Calculated properties

Crystal; Symmetry; Theory; Volume [A^3/atom]
Hf3Ti2NbCoSb2; Amm2; OFR2; 18.7